Computed values

- orthorhombic tantalum pentoxide in Pmmn, #59, (010) surface, slab thickness = 19.5 Å: GGA-PBEsol E_vac − E_CBM 4.76 eV; vs experiment: Ta2O5 (phase not stated): electron affinity = 3.3 eV
- rhombohedral ordered In0.5Ga0.5S0.5Se0.5 in R3m, #160, 2D slab, 1-layer-thick film: LDA (remark: doubtful) E_vac − E_CBM 4.68 eV
- trigonal lithium hexafluorohafnate in P-31m, #162, (11-20) surface, slab thickness = 10.1 Å: GGA-PBEsol E_vac − E_CBM 2.88 eV
- monoclinic ordered Hg0.25Zn0.75S in Cm, #8, (010) surface, slab thickness = 9.6 Å: LAK E_vac − E_CBM 3.77 eV
- calcium fluoride, (111)-cut slab, around 9 angstroms thick, outermost fluorine swapped out for bromine: GGA-PBEsol E_vac − E_CBM 3.14 eV
- hexagonal GaSr3N3 in P63/m, #176, (0001) surface, slab thickness = 5.4 Å: GGA-PBEsol E_vac − E_CBM 2.55 eV
- rhombohedral SnPbS2 in R-3m, #166, (10-10) surface, slab thickness = 5.9 Å: LAK E_vac − E_CBM 3.83 eV
- hexagonal AgBaAs in P63/mmc, #194, (11-20) surface, slab thickness = 4.6 Å: GGA-PBEsol E_vac − E_CBM 2.63 eV
- α-Ga2O3 in R-3c, (0001) surface, 9.0 Å film: r²SCAN E_vac − E_CBM 3.66 eV; vs experiment: Ga2O3 (C2/m): electron affinity = 4 eV (approximate)
- W2MoS6, neutral V_Mo defect in a sheet, 36-atom supercell: GGA-PBE E_vac − E_CBM 5.26 eV
- monoclinic ordered GaTe0.25Se0.75 in P2/m, #10, 2D slab, 1-layer-thick film: PBE+D3(BJ) (remark: doubtful) E_vac − E_CBM 3.79 eV
- W2MoS3Se3 in Cm, sheet, 2 layers: PBE+D3(BJ) (remark: doubtful) E_vac − E_CBM 3.65 eV
- Al2CS in R3m, (11-20) surface, 5.2 Å film: GGA-PBEsol E_vac − E_CBM 4.42 eV
- brucite MgH2O2 in P-3m1, #164, 2D slab, 2-layer: r²SCAN+D3(BJ) E_vac − E_CBM 0.59 eV
- wurtzite MgS in P63mc, (10-10) surface, 3.5 Å film: HSE06@PBE E_vac − E_CBM 2.46 eV
- monoclinic Ga3In3Sb2As4 in Cm, #8, (010) surface, slab thickness = 19.2 Å: GGA-PBE E_vac − E_CBM 4.23 eV